formula & space group & method & result \\
\hline
KPtUS3 & Cmcm & r2SCAN meta-GGA & average partial charge on potassium by Bader partitioning 0.84 e; average partial charge on platinum by Bader partitioning -0.17 e; average partial charge on uranium by Bader partitioning 2.04 e; average partial charge on sulfur by Bader partitioning -0.90 e \\
RuCaBa3O6 & R-3c & r2SCAN meta-GGA & average partial charge on barium by Bader partitioning 1.53 e; average partial charge on calcium by Bader partitioning 1.51 e; average partial charge on ruthenium by Bader partitioning 1.72 e; average partial charge on oxygen by Bader partitioning -1.30 e \\
Ni9Mn2Cr & P4/mmm & r2SCAN meta-GGA & average partial charge on chromium by Bader partitioning 0.85 e; average partial charge on manganese by Bader partitioning 0.68 e; average partial charge on nickel by Bader partitioning -0.24 e \\
RuLa3Ba & Amm2 & r2SCAN meta-GGA & average partial charge on barium by Bader partitioning 0.65 e; average partial charge on lanthanum by Bader partitioning 0.45 e; average partial charge on ruthenium by Bader partitioning -1.99 e \\
Pd5Ni2Fe & Pbam & r2SCAN meta-GGA & average partial charge on iron by Bader partitioning 0.80 e; average partial charge on nickel by Bader partitioning 0.25 e; average partial charge on palladium by Bader partitioning -0.26 e \\
Sn3Pt4MgBa2 & P-4m2 & r2SCAN meta-GGA & average partial charge on barium by Bader partitioning 1.30 e; average partial charge on magnesium by Bader partitioning 1.52 e; average partial charge on platinum by Bader partitioning -1.38 e; average partial charge on tin by Bader partitioning 0.47 e \\
Y8NiTe4Se3 & R-3m & r2SCAN+rVV10 & average partial charge on yttrium by Bader partitioning 1.66 e; average partial charge on nickel by Bader partitioning -2.60 e; average partial charge on tellurium by Bader partitioning -1.45 e; average partial charge on selenium by Bader partitioning -1.62 e \\
ScRb6S4 & P6_3mc & r2SCAN+rVV10 & average partial charge on rubidium by Bader partitioning 0.72 e; average partial charge on scandium by Bader partitioning 1.76 e; average partial charge on sulfur by Bader partitioning -1.47 e \\
Pd6Sr2Ge3 & P-62m & r2SCAN meta-GGA & average partial charge on strontium by Bader partitioning 1.40 e; average partial charge on palladium by Bader partitioning -0.47 e; average partial charge on germanium by Bader partitioning 0.00 e \\
Ni2SrP3 & P2_1/c & r2SCAN meta-GGA & average partial charge on strontium by Bader partitioning 1.49 e; average partial charge on nickel by Bader partitioning 0.01 e; average partial charge on phosphorus by Bader partitioning -0.51 e \\
Rh4NiLa2Sb3 & P-4m2 & r2SCAN meta-GGA & average partial charge on lanthanum by Bader partitioning 1.59 e; average partial charge on nickel by Bader partitioning -0.02 e; average partial charge on rhodium by Bader partitioning -0.79 e; average partial charge on antimony by Bader partitioning 0.00 e \\
ZrRhLi4O6 & C2 & r2SCAN meta-GGA & average partial charge on lithium by Bader partitioning 0.90 e; average partial charge on rhodium by Bader partitioning 1.51 e; average partial charge on zirconium by Bader partitioning 2.59 e; average partial charge on oxygen by Bader partitioning -1.29 e \\
Mn11FeP12O48 & Pm & r2SCAN+U & average partial charge on manganese by Bader partitioning 1.94 e; average partial charge on iron by Bader partitioning 2.03 e; average partial charge on phosphorus by Bader partitioning 3.88 e; average partial charge on oxygen by Bader partitioning -1.46 e \\
Gd5As2O10Br & C2/m & r2SCAN meta-GGA & average partial charge on gadolinium by Bader partitioning 2.17 e; average partial charge on arsenic by Bader partitioning 1.72 e; average partial charge on oxygen by Bader partitioning -1.35 e; average partial charge on bromine by Bader partitioning -0.75 e \\
Rh2TaCa & P4/mmm & r2SCAN meta-GGA & average partial charge on calcium by Bader partitioning 1.29 e; average partial charge on tantalum by Bader partitioning 1.47 e; average partial charge on rhodium by Bader partitioning -1.38 e \\
C10H16F6N10O2Si & P-1 & r2SCAN+rVV10 & average partial charge on silicon by Bader partitioning 3.41 e; average partial charge on carbon by Bader partitioning 1.00 e; average partial charge on oxygen by Bader partitioning -1.25 e; average partial charge on nitrogen by Bader partitioning -1.33 e; average partial charge on hydrogen by Bader partitioning 0.48 e; average partial charge on fluorine by Bader partitioning -0.87 e \\